First-principles data

According to r2SCAN+rVV10, the reaction O-H* + Ru(EtCp)(NC4H4) → O-Ru(EtCp)* + pyrrole (Ru(EtCp)(NC4H4) = (ethylcyclopentadienyl)(pyrrolyl)ruthenium) at a full inhibitor layer of acetic acid (bound by AcOH + OH* → C2H3O2* + H2O; 3.4 per nm²), less one molecule per cell, on amorphous SiO2 surface with an OH density of 4.1 nm⁻² (in-plane cell area 1.45 nm²) (remark: not checked against measurements; one patch of a glass that a learned potential made; the slab has a lower form) has an apparent activation energy relative to the separated reactants of 0.33 eV, a ΔE‡ (from the adsorbed state) of 1.35 eV, a transition-state energy difference between the inhibited and uninhibited surfaces (inhibited − uninhibited, each at its best site) of 0.79 eV, an energy change of reaction from isolated reactants to adsorbed products of 0.13 eV and an overall reaction energy, separated reactants to separated products of 0.74 eV.